Computed values

* monoclinic Hf3ZrNi4Ga2Bi2 (C2, No. 5): HSE06 average distance from Bi to its 4 nearest neighbors 2.633 Å
* triclinic Zn2Sn2BiAsSb2 (P1, No. 1): PBEsol average distance from Bi to its 4 nearest neighbors 2.792 Å